According to r2SCAN meta-GGA, Co6In2CN (Fm-3m) (remark: doubtful: the reference from which the result counts may be unsound) has a mixing energy relative to Co3InN and Co3InC in the Pm-3m structure of -33.92 meV per atom.